Calculated properties

## AuGeTe in Pmn2₁, no. 31
r2SCAN results
√⟨v_F²⟩: 6.23 10⁵ m/s
intraband plasma frequency for a-axis polarisation: 4.86 eV
plasma energy along the b direction: 1.01 eV
intraband plasma frequency for c-axis polarisation: 3.66 eV

## Ag2Au2In in C2/c
r2SCAN results
√⟨v_F²⟩: 10.83 10⁵ m/s
intraband plasma frequency for a-axis polarisation: 7.57 eV
plasma energy along the b direction: 6.86 eV
intraband plasma frequency for c-axis polarisation: 6.75 eV

## Ti₃Ru in Fm-3m, no. 225
r2SCAN results
√⟨v_F²⟩: 5.11 10⁵ m/s
intraband plasma frequency for a-axis polarisation: 5.07 eV
plasma energy along the b direction: 5.07 eV
intraband plasma frequency for c-axis polarisation: 5.07 eV

## WRu₃ in P6₃/mmc, no. 194
r2SCAN results
√⟨v_F²⟩: 3.92 10⁵ m/s
intraband plasma frequency for a-axis polarisation: 4.73 eV
plasma energy along the b direction: 4.73 eV
intraband plasma frequency for c-axis polarisation: 6.41 eV

## Na₃Ba₂Si₂ in C2/m, no. 12
r2SCAN results
√⟨v_F²⟩: 3.33 10⁵ m/s
intraband plasma frequency for a-axis polarisation: 1.62 eV
plasma energy along the b direction: 2.61 eV
intraband plasma frequency for c-axis polarisation: 1.85 eV

## Mg2InSn3 in Cmmm
r2SCAN results
√⟨v_F²⟩: 11.00 10⁵ m/s
intraband plasma frequency for a-axis polarisation: 7.40 eV
plasma energy along the b direction: 7.79 eV
intraband plasma frequency for c-axis polarisation: 6.73 eV

## Sr₂Ga in C2/m, no. 12
r2SCAN results
√⟨v_F²⟩: 2.94 10⁵ m/s
intraband plasma frequency for a-axis polarisation: 2.18 eV
plasma energy along the b direction: 2.38 eV
intraband plasma frequency for c-axis polarisation: 1.67 eV
r2SCAN plasma frequency spread Δωp (max − min): 0.72 eV

## Cu₃Ge in Pm-3m, no. 221
r2SCAN results
√⟨v_F²⟩: 10.76 10⁵ m/s
intraband plasma frequency for a-axis polarisation: 8.53 eV
plasma energy along the b direction: 8.53 eV
intraband plasma frequency for c-axis polarisation: 8.53 eV

## Hf₂B₃ in Cmcm, no. 63
r2SCAN results
√⟨v_F²⟩: 6.02 10⁵ m/s
intraband plasma frequency for a-axis polarisation: 3.80 eV
plasma energy along the b direction: 3.86 eV
intraband plasma frequency for c-axis polarisation: 5.11 eV

## KNb₄O₆ in P4/mmm, no. 123
r2SCAN results
√⟨v_F²⟩: 4.84 10⁵ m/s

## Nb₂B₃ in Cmcm, no. 63
r2SCAN results
√⟨v_F²⟩: 6.61 10⁵ m/s
intraband plasma frequency for a-axis polarisation: 5.55 eV
plasma energy along the b direction: 4.71 eV
intraband plasma frequency for c-axis polarisation: 6.29 eV

## VIrBe₄ in F-43m, no. 216
r2SCAN results
√⟨v_F²⟩: 3.10 10⁵ m/s
intraband plasma frequency for a-axis polarisation: 3.56 eV
plasma energy along the b direction: 3.56 eV
intraband plasma frequency for c-axis polarisation: 3.56 eV

## Ir₂InB₂ in Cmmm, no. 65
r2SCAN results
√⟨v_F²⟩: 7.63 10⁵ m/s
intraband plasma frequency for a-axis polarisation: 6.91 eV
plasma energy along the b direction: 4.60 eV
intraband plasma frequency for c-axis polarisation: 5.40 eV

## Pd₂NbAl in P4/mmm, no. 123
r2SCAN results
√⟨v_F²⟩: 5.92 10⁵ m/s
intraband plasma frequency for a-axis polarisation: 6.35 eV
plasma energy along the b direction: 6.35 eV
intraband plasma frequency for c-axis polarisation: 4.95 eV

## Ta₄SiC₂ in Cmcm, no. 63
r2SCAN results
√⟨v_F²⟩: 3.94 10⁵ m/s
intraband plasma frequency for a-axis polarisation: 3.28 eV
plasma energy along the b direction: 2.90 eV
intraband plasma frequency for c-axis polarisation: 2.91 eV

## FeB₄ in Pnnm, no. 58
r2SCAN results
√⟨v_F²⟩: 2.83 10⁵ m/s
intraband plasma frequency for a-axis polarisation: 3.00 eV
plasma energy along the b direction: 3.24 eV
intraband plasma frequency for c-axis polarisation: 2.37 eV

## Li2SrMg2 in R-3m
r2SCAN results
√⟨v_F²⟩: 6.31 10⁵ m/s
intraband plasma frequency for a-axis polarisation: 4.86 eV
plasma energy along the b direction: 4.86 eV
intraband plasma frequency for c-axis polarisation: 3.50 eV

## Ti₂InN in P6₃/mmc, no. 194
r2SCAN results
√⟨v_F²⟩: 3.36 10⁵ m/s
intraband plasma frequency for a-axis polarisation: 3.39 eV
plasma energy along the b direction: 3.39 eV
intraband plasma frequency for c-axis polarisation: 3.22 eV

## AcAu₃ in P6₃/mmc, no. 194
r2SCAN results
√⟨v_F²⟩: 8.03 10⁵ m/s
intraband plasma frequency for a-axis polarisation: 2.92 eV
plasma energy along the b direction: 2.92 eV
intraband plasma frequency for c-axis polarisation: 5.69 eV

## Ta₅Si₃N in P6₃/mcm, no. 193
r2SCAN results
√⟨v_F²⟩: 4.84 10⁵ m/s
intraband plasma frequency for a-axis polarisation: 3.27 eV
plasma energy along the b direction: 3.27 eV
intraband plasma frequency for c-axis polarisation: 4.59 eV

## Ti₂TaSb₂ in P4/mbm, no. 127
r2SCAN results
√⟨v_F²⟩: 3.40 10⁵ m/s
intraband plasma frequency for a-axis polarisation: 3.50 eV
plasma energy along the b direction: 3.50 eV
intraband plasma frequency for c-axis polarisation: 2.39 eV

## CoRu₃ in P6₃/mmc, no. 194
r2SCAN results
√⟨v_F²⟩: 3.32 10⁵ m/s
intraband plasma frequency for a-axis polarisation: 4.47 eV
plasma energy along the b direction: 4.47 eV
intraband plasma frequency for c-axis polarisation: 5.08 eV

## Zr2TiN in Immm
r2SCAN results
√⟨v_F²⟩: 3.73 10⁵ m/s
intraband plasma frequency for a-axis polarisation: 4.56 eV
plasma energy along the b direction: 2.72 eV
intraband plasma frequency for c-axis polarisation: 2.99 eV

## beta-MoB
r2SCAN results
√⟨v_F²⟩: 6.62 10⁵ m/s
intraband plasma frequency for a-axis polarisation: 6.10 eV
plasma energy along the b direction: 6.77 eV
intraband plasma frequency for c-axis polarisation: 7.65 eV